a single Mn adatom at an A step (with a square microfacet) of Ru(0001)
functional: r2SCAN+rVV10
remark: this method missed its lab check on barriers; the slab's magnetism may be an artefact
upper-terrace diffusion barrier (hopping): 0.129 eV
diffusion barrier for hopping along the lower step edge: 0.475 eV
descent saddle-point energy for the hop mechanism, relative to the upper-edge adsorption site: 0.420 eV
Ehrlich–Schwöbel barrier via hopping (saddle-point energy at the step minus that on the terrace): 0.520 eV

a single Pt adatom at an A step (with a square microfacet) of Au(111)
functional: r2SCAN+rVV10
remark: this method missed its lab check on barriers
upper-terrace diffusion barrier (hopping): 0.195 eV
diffusion barrier for hopping along the lower step edge: 0.774 eV
descent saddle-point energy for the hop mechanism, relative to the upper-edge adsorption site: 0.703 eV
Ehrlich–Schwöbel barrier via hopping (saddle-point energy at the step minus that on the terrace): 0.364 eV
exchange barrier for interlayer transport down the step, measured from the upper-edge site: 0.019 eV
ESB for descent by exchange (descent transition state relative to terrace transition state): -0.319 eV

lone Au adatom at a step of Ni(100) whose edge runs along a close-packed row
functional: RPBE
remark: the same calculation in r2SCAN+rVV10 missed its lab check on barriers
upper-terrace diffusion barrier (hopping): 0.452 eV
diffusion barrier for hopping along the lower step edge: 0.208 eV
descent saddle-point energy for the hop mechanism, relative to the upper-edge adsorption site: 0.533 eV
Ehrlich–Schwöbel barrier via hopping (saddle-point energy at the step minus that on the terrace): 0.052 eV
exchange barrier for interlayer transport down the step, measured from the upper-edge site: 0.984 eV
ESB for descent by exchange (descent transition state relative to terrace transition state): 0.502 eV

a single Al adatom at an A step (with a square microfacet), with Mg in every second site of its edge, of Al(111)
functional: RPBE
remark: the same calculation in r2SCAN+rVV10 missed its lab check on barriers; the adatom is metastable, as it's lower once it enters or rearranges the surface; the added element's arrangement is assumed
upper-terrace diffusion barrier (hopping): 0.091 eV
diffusion barrier for hopping along the lower step edge: 0.283 eV
descent saddle-point energy for the hop mechanism, relative to the upper-edge adsorption site: 0.662 eV
Ehrlich–Schwöbel barrier via hopping (saddle-point energy at the step minus that on the terrace): 0.537 eV
exchange barrier for interlayer transport down the step, measured from the upper-edge site: 0.113 eV
ESB for descent by exchange (descent transition state relative to terrace transition state): -0.012 eV

single Co adatom at an A step (with a square microfacet) of Ag(111)
functional: PBEsol
remark: the same calculation in r2SCAN+rVV10 missed its lab check on barriers
upper-terrace diffusion barrier (hopping): 0.077 eV
diffusion barrier for hopping along the lower step edge: 0.473 eV
descent saddle-point energy for the hop mechanism, relative to the upper-edge adsorption site: 0.633 eV
Ehrlich–Schwöbel barrier via hopping (saddle-point energy at the step minus that on the terrace): 0.550 eV
exchange barrier for interlayer transport down the step, measured from the upper-edge site: 0.236 eV
ESB for descent by exchange (descent transition state relative to terrace transition state): 0.153 eV

lone In adatom at a step of Ta(110) whose edge runs along a close-packed row
functional: RPBE
remark: the same calculation in r2SCAN+rVV10 missed its lab check on barriers
upper-terrace diffusion barrier (hopping): 0.056 eV
diffusion barrier for hopping along the lower step edge: 0.180 eV
descent saddle-point energy for the hop mechanism, relative to the upper-edge adsorption site: 0.457 eV
Ehrlich–Schwöbel barrier via hopping (saddle-point energy at the step minus that on the terrace): 0.341 eV
exchange barrier for interlayer transport down the step, measured from the upper-edge site: 0.795 eV
ESB for descent by exchange (descent transition state relative to terrace transition state): 0.679 eV

a single Mg adatom at an A step (with a square microfacet) of Pd(111)
functional: RPBE
remark: the same calculation in r2SCAN+rVV10 missed its lab check on barriers; the slab's magnetism may be an artefact
upper-terrace diffusion barrier (hopping): 0.072 eV
diffusion barrier for hopping along the lower step edge: 0.317 eV
descent saddle-point energy for the hop mechanism, relative to the upper-edge adsorption site: 0.482 eV
Ehrlich–Schwöbel barrier via hopping (saddle-point energy at the step minus that on the terrace): 0.493 eV
exchange barrier for interlayer transport down the step, measured from the upper-edge site: 0.341 eV
ESB for descent by exchange (descent transition state relative to terrace transition state): 0.352 eV